{"compound": "Pca2₁ ZrO₂:N (3.12% anion-site substitution, 1.56% of O sites vacant for charge compensation)", "system": "Zr₃₂O₆₁N₂ cell, single-domain (001) film at 0% equibiaxial strain, index 1 for the long axis and 3 for the direction of polarization with respect to fluorite", "method": "PBEsol", "remark": "not checked against measurements", "d33,eff of a clamped film along the film normal [pm/V]": -3.19}
{"compound": "wurtzite GaN with Lu on 8.33% of the cation sites", "system": "(0001) film at +1% biaxial strain, one quasi-random Ga44Lu4N48 cell, single domain", "method": "LDA", "remark": "the same calculation in r2SCAN+rVV10 missed its lab check", "d33,eff of a clamped film along the film normal [pm/V]": 3.80}
{"compound": "polar orthorhombic (Pca21) HfO2 with Sr on 3.12% of the cation sites and compensating vacancies on 1.56% of the O sites", "system": "(111) film at -3% biaxial strain, one quasi-random Hf31SrO63 cell, single domain, axis 1 the long one and 3 along the polarization as counted from fluorite", "method": "r2SCAN+rVV10", "remark": "not checked against measurements", "d33,eff of a clamped film along the film normal [pm/V]": -4.12}
{"compound": "O-deficient orthorhombic Pca2_1 Hf₀.₅Zr₀.₅O₂ with uncompensated vacancies on 1.56% of the O sites", "system": "film orientation (001), biaxial strain +2%, alloy model: one Hf₁₆Zr₁₆O₆₃ SQS, domain state: single, tensor axes: 1 = long axis, 3 = P direction from the fluorite reference", "method": "r²SCAN", "remark": "not checked against measurements", "d33,eff of a clamped film along the film normal [pm/V]": -6.57}
{"compound": "polar orthorhombic (Pca21) Hf0.5Zr0.5O2 with Mg on 3.12% of the cation sites and compensating vacancies on 1.56% of the O sites", "system": "(001) film at -2% biaxial strain, one quasi-random Zr16Hf15MgO63 cell, single domain, axis 1 the long one and 3 along the polarization as counted from fluorite", "method": "r²SCAN", "remark": "not checked against measurements; functionals disagree widely", "d33,eff of a clamped film along the film normal [pm/V]": -1.13}
{"compound": "wurtzite Al₀.₆₇Sc₀.₃₃N with 8.33% Ga on the cation sublattice", "system": "(0001) thin film under +3% biaxial strain, one quasirandom Al₂₈Sc₁₆Ga₄N₄₈ supercell, monodomain state", "method": "r2SCAN+rVV10", "remark": "this method missed its lab check", "d33,eff of a clamped film along the film normal [pm/V]": 24.66}
{"compound": "polar orthorhombic (Pca21) Hf₀.₅Zr₀.₅O₂ with Si on 6.25% of the cation sites", "system": "film orientation (111), biaxial strain -1%, alloy model: one Hf₁₅Zr₁₅Si₂O₆₄ SQS, domain state: single, tensor axes: 1 = long axis, 3 = P direction from the fluorite reference", "method": "r²SCAN", "remark": "not checked against measurements", "d33,eff of a clamped film along the film normal [pm/V]": -8.45}
{"compound": "polar orthorhombic (Pca21) Hf0.5Zr0.5O2", "system": "(001) film at +2% biaxial strain, one quasi-random Hf16Zr16O64 cell, single domain, axis 1 the long one and 3 along the polarization as counted from fluorite", "method": "r²SCAN", "remark": "not checked against measurements", "d33,eff of a clamped film along the film normal [pm/V]": -5.87}
{"compound": "wurtzite GaN with 33.3% Y on the cation sublattice", "system": "(0001) thin film under +3% biaxial strain, one quasirandom Ga₃₂Y₁₆N₄₈ supercell, monodomain state", "method": "r2SCAN+rVV10", "remark": "this method missed its lab check", "d33,eff of a clamped film along the film normal [pm/V]": 11.21}
{"compound": "polar Pca2₁ phase of Hf₀.₅Zr₀.₅O₂ with 6.25 cat.% La and compensating vacancies on 1.56% of O sites", "system": "film orientation (001), biaxial strain -2%, alloy model: one Hf₁₅Zr₁₅La₂O₆₃ SQS, domain state: single, tensor axes: 1 = long axis, 3 = P direction from the fluorite reference", "method": "PBEsol", "remark": "not checked against measurements; functionals disagree widely", "d33,eff of a clamped film along the film normal [pm/V]": -2.58}
{"compound": "wurtzite AlN with Mg on 25% of the cation sites and Hf on 25% of the cation sites", "system": "stress-free, one quasi-random Al24Mg12Hf12N48 cell, single domain", "method": "r²SCAN", "remark": "the same calculation in r2SCAN+rVV10 missed its lab check", "effective piezoelectric coefficient d33,f of a clamped film along c [pm/V]": 19.47}
{"compound": "polar orthorhombic (Pca21) ZrO₂ with Ce on 6.25% of the cation sites", "system": "film orientation (111), biaxial strain -1%, alloy model: one Zr₃₀Ce₂O₆₄ SQS, domain state: single, tensor axes: 1 = long axis, 3 = P direction from the fluorite reference", "method": "r2SCAN+rVV10", "remark": "not checked against measurements", "d33,eff of a clamped film along the film normal [pm/V]": -3.57}